Calculated properties

We ran PBEsol on r2SCAN+rVV10 geometries on a shorted capacitor of polar (Pca21) Hf0.5Zr0.5O2 (001) between W(110) electrodes (8 cation planes thick, ordered alloy, bcc W strained to fit the film, abrupt single-domain model, polarization counted from cubic fluorite, with 1/2 N added for each outermost cation at its top interface, polarized away from the top interface) (remark: not checked against measurements) and found that its out-of-plane electric field E$_z$ inside the film (negative if antiparallel to P) is 0.5 MV/cm.
We ran LAK on r2SCAN geometries on 4H-SiC (P63mc) with Al on 2.08% of the Si sites (1.0×10²¹ cm⁻³) (periodic array of neutral dopants, site beside 4 C (hexagonal), at the undoped r2SCAN lattice, site symmetry 3m, no spin-orbit coupling) (remark: the same calculation in HSE06 missed its lab check; another form is close in energy, and other methods may prefer it) and found that its calculated band gap change of the undoped host at the same hole concentration in a jellium background is 0.026 eV, its optical effective mass for the same hole doping modelled by a uniform neutralising background instead of dopants is 1.07 m_e and its unscreened plasma frequency ħω_p (undoped host, same hole density, compensating jellium) is 1.14 eV.
We ran rev-vdW-DF2//r2SCAN+rVV10 on tricarbonyl(2,3-dimethylbutadiene)ruthenium adsorbed on a full inhibitor layer of (dimethylamino)trimethylsilane (bound by SiMe3(NMe2) + H* → SiC3H9* + C2H7N; 0.7 per nm²) on SiOCH model surface of methylated a-SiO$_2$ (2.8 Si-CH$_3$/nm², 1.4 OH/nm²) (simulation cell cross-section 1.45 nm²) (remark: not checked against measurements; one patch of a glass that a learned potential made; the slab may have a lower form) and found that its ΔE$_{ads}$ for the molecularly adsorbed state (negative = stable) is -0.47 eV.
We ran r²SCAN on an O atom (bonded to 2 In and 1 Zn; 3.41 Å from the defect) at an O vacancy (charge +2; the missing O was bonded to 2 In and 1 Ga; nearest metals In at 2.2 Å, Ga at 2.3 Å, Zn at 2.8 Å and In at 3.3 Å) in low-density amorphous InGaZnO$_4$ (4.75 g/cm³) (remark: not checked against measurements; a learned potential made the glass; includes a lasting rearrangement of the glass; without the cell's charged background, about 0.2 eV higher per unit of positive charge; with the core hole its sign may differ) and found that its initial-state O 1s core-level shift (CLS) from the mean O binding energy in the defect-free film is 0.06 eV and its initial-state oxygen 1s core-electron binding energy minus that of the same atom without the defect is 0.43 eV.
When the gas-phase reaction InEtCl2 → InEtCl + Cl is calculated with a collision-limit estimate on CCSD(T)//PBE0-D3(BJ) (remark: not checked against measurements), the log₁₀ of the upper-bound high-pressure-limit rate coefficient in s⁻¹ at 200 °C is -23.9, the log₁₀ of the upper-bound high-pressure-limit rate coefficient in s⁻¹ at 300 °C is -16.7 and the log₁₀ of the upper-bound high-pressure-limit rate coefficient in s⁻¹ at 400 °C is -11.6.
When gaseous Ti(NMe2)3 (name: tris(dimethylamido)titanium) is calculated with ωB97X-D3(BJ), the ZPE is 6.689 eV.
We ran PBE0-D3(BJ)/SMD//B3LYP-D4 on the aqueous cleavage of the Ge-H bond of GeH(GeH3)2-H (a cluster model of germanium) by water (4 further explicit waters, in pure water, direct path with no adduct) (remark: this method missed its lab check; the change with temperature is unreliable; ωB97M-V's barriers for Ge and SiGe are far above those from measured etch rates) and found that its lg(k/s⁻¹) per bond from Eyring theory in pure H2O at 80 °C is -15.1 and its lg(k/s⁻¹) per bond from Eyring theory in pure H2O at 160 °C is -11.8.
When the gas-phase ion-pair dissociation e⁻ + SiHFBr → SiHBr⁺ + F⁻ + e⁻ is calculated with CCSD(T)//ωB97X-D3(BJ) (remark: not checked against measurements), the thermodynamic threshold (T = 0 K) is 10.75 eV.
We ran PBE0-D3(BJ)//ωB97X-D3(BJ) on the removal of one chlorine atom from an isolated TiCl$_4$(NH$_3$) molecule to leave TiCl$_3$(NH$_3$) (remark: not checked against measurements) and found that its dissociation energy at 0 K is 3.19 eV.
When Ir-Al divacancy in IrAl [Pm-3m] is calculated with RPBE (remark: the same calculation in r2SCAN missed its lab check on diffusion in compounds; a lower path may exist), the E$_m$ is 2.52 eV and the activation energy for migration, measured from the lowest-lying metastable configuration on the path is 2.27 eV.
We ran CCSD(T)//PBE0-D3(BJ) on the gas-phase reaction HfEt4 + H2O → HfEt3(OH) + C2H6 (remark: not checked against measurements) and found that its enthalpy of reaction at 298 K is -204.4 kJ mol⁻¹.
We ran GGA-PBEsol on PbTa$_3$S$_6$ [P6$_3$/mcm] (relaxed using the r2SCAN functional) and found that its ballistic-limit conductance per cross-sectional area, current crossing the (0001) plane is 0.0629 ×10¹⁵ S/m², its ballistic-limit conductance per cross-sectional area, current crossing the (10$\bar{1}$0) plane is 0.245 ×10¹⁵ S/m², its ballistic-limit conductance per cross-sectional area, current crossing the (11$\bar{2}$0) plane is 0.247 ×10¹⁵ S/m² and its ballistic-limit conductance per cross-sectional area, current crossing the (10$\bar{1}$1) plane is 0.233 ×10¹⁵ S/m².
When B_Ga at the (11$\bar{2}$0) prismatic stacking fault in GaN [P6$_3$mc] (fault vector 1/2[1$\bar{1}$01], defect charge q = 0) is calculated with r²SCAN (remark: not checked against measurements), the segregation energy at the site closest to the fault plane (negative = bound) is -0.059 eV and the ΔE$_{seg}$ (most favorable site near the fault, negative = segregation favored) is -0.280 eV.
When Rh_4 on ML 1T-PtSe$_2$ (lowest-energy 2D structure, lying flat) is calculated with r2SCAN+rVV10 (remark: the flat form isn't level), the shortest intracluster Rh–Rh distance is 2.64 Å, the d$_{min}$(Se_surf) is 2.25 Å, the net Bader charge of the cluster is 0.19 e, the sum of the Hirshfeld spin moments of the cluster atoms is 1.7 μB and the adhesion energy relative to the free cluster frozen in its supported geometry (positive = bound) is 8.05 eV.
We ran LDA on rescaled PBEsol geometries on the step along [011] on the Al-terminated (100) surface of NiAl [Pm$\bar{3}$m] (unreconstructed, one layer high, from the vicinal (2 -1 1) surface with terraces 4.0 Å wide, third lowest-energy edge termination in PBEsol at midway chemical potentials, whose least coordinated atom is Al with 4 neighbours, with 1 more Al atom per period than the crystal and its terraces would have) (remark: the same calculation in r2SCAN+rVV10 missed its lab check) and found that its formation energy per step period at the center of the chemical potential range bounded by the pure elements is 1389 meV, its ledge energy per unit length at the centre of the chemical potential window set by the pure elements is 346.1 meV/Å, its E$_{step}$ per period (Ni-rich, μ_Ni = μ of pure Ni) is 2099 meV and its E$_{step}$ per period (Al-rich, μ_Al = μ of pure Al) is 679 meV.
When interstitial O near the a-Al$_2$O$_3$/a-InGaZnO$_4$ interface (1.5 Å from interface 1 in a-InGaZnO$_4$, bonded to 1 O for q = +2 and to 1 Al + 1 Ga for q = -2) is calculated with TASK (remark: one site in one model; shallow levels aren't counted; includes a wider rearrangement of the stack; the defect moves or rebonds away from this site; its depth differs with its charge), the stable charge state at the VBM of amorphous InGaZnO$_4$ is 2 e and the thermodynamically stable charge state for E$_F$ at the a-InGaZnO$_4$ CBM is -2 e.
We ran B2GP-PLYP-D3(BJ)//ωB97X-D3(BJ) on the gas-phase dissociation Te(SiMe3)Cl → Te(SiMe3) + Cl (remark: not checked against measurements) and found that its dissociation energy at 0 K is 2.55 eV.
We ran r²SCAN on Al-substituted m-phase Hf$_{0.5}$Zr$_{0.5}$O$_2$ (P21/c) with an Al cation fraction of 6.25% and a compensating O-vacancy fraction of 1.56% (Hf$_{15}$Zr$_{15}$Al$_2$O$_{63}$ SQS supercell, one configuration, matched to the polar phase's (111) plane at +1% biaxial strain, own lowest-energy orientation) (remark: not checked against measurements; the monoclinic phase is strongly distorted) and found that its minimum pseudocubic lattice parameter is 5.057 Å, its intermediate edge length of the pseudocubic cell is 5.203 Å and its length of the longest pseudocubic cell edge is 5.395 Å.
We ran r2SCAN+rVV10 on a B atom (bonded to 3 Cl, and to N of the surface) of intact adsorbed BCl3 on clean TiN(100) (surface concentration Γ = 0.86 nm⁻²) and found that its length of the shortest boron–chlorine bond is 1.91 Å, its longest B–Cl bond length is 1.99 Å, its r(B_ads–N_surf) is 1.47 Å and its perpendicular height above the outermost heavy atom of the adsorbate-free substrate is 1.7 Å.
When Mo impurity in TaC [Fm$\bar{3}$m] (chemical-potential range limited by precipitation of the pure elements or by vacancies forming spontaneously, without other compounds as competing phases) is calculated with r²SCAN (remark: not checked against measurements), the activation energy for interstitial diffusion at equilibrium under Ta-rich conditions, referenced to the most stable site is 10.57 eV and the activation energy for interstitial diffusion at equilibrium under C-rich conditions, referenced to the most stable site is 11.20 eV.
We ran r2SCAN+rVV10 on SiH$_3$ on Ru(0001)-(1×1)-H with H in fcc hollow sites (molecular adsorption, coverage 0.99 nm⁻²) (remark: a bond of the surface opens) and found that its surface deformation energy is 1.29 eV, its distortion energy of the adsorbate, E$_{dist}$,ads is 0.57 eV, its interaction energy of the deformed adsorbate and surface is -3.81 eV, its non-local van der Waals contribution to the adsorption energy is -0.25 eV, its change in vibrational zero-point energy (ZPE) due to adsorption is 0.12 eV and its largest harmonic wavenumber of the adsorbed species is 2178 cm⁻¹.
When LuNiSn$_4$ [Cmmm] (after r2SCAN structural relaxation, unit cell with a < c < b) is calculated with r2SCAN with spin–orbit coupling + Boltzmann transport with a constant mean free path (remark: the same calculation in r2SCAN missed its lab check; a component's sign depends on the scattering that is assumed; so anisotropic that a polycrystal's value can lie far from the mean), the normal Hall coefficient at 295 K (low field along a, negative for n-type conduction) is 1.42 ×10⁻¹⁰ m³/C, the ordinary low-field Hall coefficient R$_H$ for B ∥ b at 295 K (negative for electrons) is -1.05 ×10⁻¹⁰ m³/C, the ordinary Hall coefficient R$_0$ in the low-field limit (T = 295 K, H ∥ c, negative for electrons) is 7.19 ×10⁻¹⁰ m³/C and the ordinary R$_H$ at 295 K (low-field limit, directional average, negative if electron-like) is 2.52 ×10⁻¹⁰ m³/C.
We ran transition-state theory on rev-vdW-DF2//r2SCAN+rVV10 on the etch step (*Ge)SiCl3 + Cl(g) → *Ge• + SiCl4(g) (Cl• breaking the last Si-Ge back bond, from the Si side; once the site has reacted with 2 Cl2; Ge in place of three of the site's Si neighbours) on Cl-terminated Si(100)-(2×1), one Cl per dimer atom (1.18 nm^2 surface supercell) (remark: r2SCAN+rVV10 missed its lab check on barriers; a lower path may exist; includes the strain of a crowded layer; semilocal DFT tends to lower or remove radicals' barriers) and found that its log10 k (k in s⁻¹) at 25 °C, starting from the adsorbed state is 6.5, its log10 k (k in s⁻¹) at 250 °C, starting from the adsorbed state is 9.2 and its log10 k (k in s⁻¹) at 600 °C, starting from the adsorbed state is 10.6.
We ran RPBE//rev-vdW-DF2 on the BH$_2$F/Mo(110) adsorption system (remark: the same calculation in rev-vdW-DF2 missed its lab check) and found that its adsorption energy (negative values indicate binding) is -1.48 eV and its formation energy relative to BH$_3$(g), HF(g) and H$_2$(g) is -2.79 eV.
When an isolated pair of neutral I and Re atoms (lowest electronic state found, relative to the separate atoms) is calculated with scalar-relativistic LDA (remark: not checked against measurements), the two-body interaction energy at 0.4 Å separation is 8505.9 eV, the two-body interaction energy at 0.45 Å separation is 5893.6 eV, the two-body interaction energy at 0.5 Å separation is 4223.6 eV, the two-body interaction energy at 0.6 Å separation is 2326.5 eV, the two-body interaction energy at 0.7 Å separation is 1335.6 eV and the two-body interaction energy at 0.8 Å separation is 790.8 eV.
When the reaction HfCp2Cl2 → Hf(C5H5)2Cl* + Cl* (HfCp2Cl2 = dichlorobis(cyclopentadienyl)hafnium) at a full inhibitor layer of acetic acid (bound by AcOH → C2H3O2* + ½ H2; 7.4 per nm²), less one molecule per cell, on clean (110) facet of W (lateral cell area 1.48 nm², under 10 Pa of gas) is calculated with transition-state theory on rev-vdW-DF2//r2SCAN+rVV10 (remark: not checked against measurements; a product has no bond to the surface, and might desorb; from a constrained structure, not a true saddle; its electronic state is in doubt; the inhibitors move aside, over an unknown barrier; the product can fall back, so it assumes a further step that takes 1 s; with estimated vibrations), the log10 of the net turnover frequency in s⁻¹ at 150 °C, neglecting competing reactions is -21.7, the log10 of the net turnover frequency in s⁻¹ at 250 °C, neglecting competing reactions is -20.3 and the log10 of the net turnover frequency in s⁻¹ at 350 °C, neglecting competing reactions is -19.4.
We ran r2SCAN-D4//ωB97X-D3(BJ) on gaseous MoCl3(NH2) (name: amidotrichloromolybdenum) (remark: not checked against measurements) and found that its IE_v is 8.02 eV, its adiabatic ionisation energy is 7.79 eV, its VEA is 1.19 eV, its electron affinity E(optimized neutral) − E(optimized anion) is 2.18 eV and its vertical electron detachment energy of the anion is 3.01 eV.
When tBuOH adsorbed on Si0.5Ge0.5(100)-(2×1), with one H on each dimer atom (coverage 0.82 per nm², reacted: split into C4H9O (on Si) and H (on Ge), 1 O-H bond opened) is calculated with RPBE-D3//r2SCAN+rVV10 (remark: not checked against measurements; one random arrangement of the alloy; other products may be lower), the energy change on reactive adsorption of the gas-phase molecule (negative if exothermic) is -0.72 eV.
When MeNH2 adsorbed on hydroxylated anatase TiO2(001), with 4.7 terminal OH per nm² (coverage 0.78 per nm², intact) is calculated with ωB97M-V//r2SCAN+rVV10 (remark: not checked against measurements; the real surface's reconstruction is left out; at best metastable, as a reacted form is lower in r2SCAN+rVV10), the E$_{ads}$ (negative for stable adsorption) is -1.06 eV.
When W_Ti at the 180° (100) domain wall in tetragonal PbTiO$_3$ (a and b fixed to the SrTiO$_3$ lattice, q = +2, defect site (0.5, 0.5, 0.5) in the paraelectric reference cell, 65 Å² of wall per defect) is calculated with LDA on r2SCAN+rVV10 geometries (remark: not checked against measurements; uncorrected for its images' field, which can attract the wall), the defect–domain-wall binding energy (positive = attractive) is 0.042 eV and the magnitude of the defect energy difference between the two domains is 0.003 eV.
When an isolated B⁰–Hg⁰ atom pair (lowest state identified, atoms colliding head-on, vs. initial relative kinetic energy) is calculated with scalar-relativistic LDA (remark: not checked against measurements), the r$_{min}$ at 1 eV is 1.662 Å, the r$_{min}$ at 3 eV is 1.537 Å, the r$_{min}$ at 10 eV is 1.331 Å, the r$_{min}$ at 30 eV is 1.104 Å, the r$_{min}$ at 100 eV is 0.853 Å and the r$_{min}$ at 300 eV is 0.642 Å.
When Lu-doped rutile TiO$_2$ with 1 Lu replacing Ti and 1 interstitial H per 8 formula units (most stable of the configurations considered, sp. gr. P1, a ≤ b (ideal rutile axes), single domain at 0 K, cell fixed at its stress-free shape and volume) is calculated with GGA-PBEsol (remark: the same calculation in r2SCAN+rVV10 missed its lab check; undoped rutile TiO2 comes out much too soft), the smallest principal component of the static permittivity tensor is 33.6, the middle eigenvalue of the static dielectric tensor is 85.2 and the largest principal static dielectric constant is 120.